First-principles data

r2SCAN+rVV10 run on H-covered 4H-SiC(000-1) with bilayer steps, apart from the reacting sites, reaction SiHCl3(g) → SiCl3* + H* (dissociative adsorption; SiCl3 goes to the C atom and H to the Si atom) at an atom of a step's edge and a top atom bonded to it (bare Si and bare C), 2.62 nm² cell finished: Si-C bond length of the newly formed bond in the product = 1.84 Å, H-Si bond length of the newly formed bond in the product = 1.49 Å